DFT results

| crystal | theory | remark | result |
|---|---|---|---|
| B₀.₇Mg₀.₃O₁.₃₅ glass | r²SCAN+rVV10 | a learned potential made the glass | density 2.367 g cm⁻³; modulus of elasticity in tension 72.0 GPa; average cation coordination 3.74; mean bond length 1.649 angstrom; formation energy per atom (E_form) -2.65 eV per atom |
| amorphous Ti63Al28Ta9 oxide | r²SCAN with HSE06's shift | a learned potential made the glass | computed Tauc band gap 4.14 eV; n at 633 nm 2.214 |
| Si-N-H glass (31 at.% N and 15 at.% H, balance Si, mass density 2.402 g cm⁻³) | r²SCAN with HSE06's shift | a learned potential made the glass; this method failed a lab check: refractive index | n at 633 nm 2.811 |
| Si₀.₅₉Al₀.₄₁O₁.₇₉₅ glass | a learned potential | - | density 2.417 g cm⁻³; atomic number density ρ_0 72.20 atoms/nm³; mean coordination of the cations 4.10 |
| Hf₀.₅₃Ti₀.₁₉Ge₀.₁₇Zr₀.₁₁O₂ glass | r²SCAN | a learned potential made the glass | static relative permittivity ε_r 18.4 |
| amorphous Ti80Si20 oxide | r²SCAN | a learned potential made the glass | static relative permittivity ε_r 21.1 |
| amorphous In70Hf30 oxide | r²SCAN with HSE06's shift | a learned potential made the glass | n at 633 nm 2.078 |
| glassy W₀.₆₆Ca₀.₁₆B₀.₁₈ | r²SCAN | a learned potential made the glass | density 12.18 g cm⁻³; average CN 11.7; mean bond length 2.870 angstrom; formation energy per atom (E_form) 0.361 eV per atom |
| zirconium hafnium barium oxynitride glass (Hf/(Zr+Hf+Ba) = 0.32, Ba/(Zr+Hf+Ba) = 0.27, N/(N+O) = 0.47) | r²SCAN with HSE06's shift | a learned potential made the glass | computed Tauc band gap 3.14 eV; n at 633 nm 2.348 |
| aluminum hafnium strontium oxynitride glass (Hf/(Al+Hf+Sr) = 0.17, Sr/(Al+Hf+Sr) = 0.06, N/(N+O) = 0.07) | r²SCAN+rVV10 | a learned potential made the glass | density 4.578 g cm⁻³; modulus of elasticity in tension 146 GPa; average cation coordination 4.87; mean bond length 1.944 angstrom; formation energy per atom (E_form) -3.18 eV per atom |
| amorphous Sb25As5Te45Se25 | r²SCAN with HSE06's shift | a learned potential made the glass | n at 1550 nm 4.442 |
| Sn₀.₇₅Ga₀.₂₅O₁.₈₇₅ glass | r²SCAN+rVV10 | a learned potential made the glass | density 6.359 g cm⁻³; modulus of elasticity in tension 137 GPa; average cation coordination 5.67; mean bond length 2.035 angstrom; formation energy per atom (E_form) -1.80 eV per atom |
| Zn₀.₂₉Sn₀.₂₈Zr₀.₂₂Al₀.₂₁O₁.₆₀₅ glass | r²SCAN | a learned potential made the glass | static relative permittivity ε_r 14.3 |
| Ti₀.₄₈Te₀.₅₂O₂ glass | r²SCAN with HSE06's shift | a learned potential made the glass | computed Tauc band gap 3.68 eV; n at 633 nm 2.256 |
| amorphous As41Sb18Te41 | a learned potential | - | density 5.567 g cm⁻³; atomic number density ρ_0 31.94 atoms/nm³; mean coordination number (MCN) 2.886 |
| Si₀.₆₈P₀.₂₅Zn₀.₀₇O₂.₀₅₅ glass | r²SCAN+rVV10 | a learned potential made the glass | density 2.383 g cm⁻³; modulus of elasticity in tension 53.4 GPa; average cation coordination 3.99; mean bond length 1.623 angstrom; formation energy per atom (E_form) -2.70 eV per atom |